DFT results

HSE03 run on orthorhombic copper germanate (Pmma, no. 51) (remark: not the ground state) finished: net spin moment = 0.20 μB/atom
DFT (LDA) run on HfTiSe₄ (C2/m, no. 12), 2D form, 1L finished: theoretical band gap = 0.00 eV
DFT-r2SCAN run on cubic titanium disulfide (Fd3̄m, no. 227), point defect P_Ti, on 1 of 16 sublattice sites finished: substitution energy = 4.49 eV
DFT-PBEsol run on Au7CuIn2Sb2 (Fmmm), Ag substituting for Au (6-fold site), 1 in 14 finished: substitution energy = 0.53 eV
DFT-HSE06 run on La₂PoH₄ (R3̄m, no. 166) finished: theoretical max. energy gap near E_F = 2.124 eV, theoretical energy gap between occupied and unoccupied states = 2.124 eV
DFT-r2SCAN run on Co2Si-type Pd₂Sn finished: formation energy from the elements = -0.53 eV/atom
PET-MAD-S 1.6 (machine-learned potential) run on BaIn₄Sb₂ (C2/m, no. 12) finished: K_0 = 27 GPa
PET-OMat-S (machine-learned potential) run on CoCu2 (P-6m2), (11-20) surface, 7.4 Å film finished: γ_surf = 1.85 J/m^2
PET-MAD-S 1.6 (machine-learned potential) run on In₄BNP₄ (Cm, no. 8) finished: formation energy from the elements = -0.16 eV/atom
AM05 run on Ti₄As₃ (I4̄3d, no. 220) finished: near-Fermi-level density of states (DOS, window half-width ≈ 0.4 eV) = 0.814 states/eV per atom
HSE06+D3(BJ) run on NbCoTe₂ (Cmce, no. 64), 2D form, 1L finished: E_vac − E_F = 4.70 eV
DFT-PBEsol run on Nb2V3Fe (P63/mmc) finished: K_0 = 217 GPa
DFT-PBEsol run on InAsF₆ (R3̄, no. 148), (112̄0) slab, d_slab = 15.2 Å finished: theoretical band gap = 3.53 eV
HSEsol run on Ga₃Al₄P₆As (R3m, no. 160), point defect V_Al⁰ (site 4 of 4), supercell of 42 atoms finished: theoretical max. energy gap near E_F = 0.838 eV, theoretical energy gap between occupied and unoccupied states = 0.000 eV, net spin magnetisation per cell = 2.998 Bohr magnetons, maximum spin magnetic moment on a single atom = 0.313 Bohr magnetons
DFT-HSE06 run on Hf₂Zr₃CrN₆ (P3̄m1, no. 164), point defect Mo_Hf, on 1 of 6 sublattice sites finished: substitution energy = 2.65 eV
DFT-HSE06 run on CaPb₄TeSe₄ (I4/m, no. 87) finished: cell volume per atom = 30.0 Å³/atom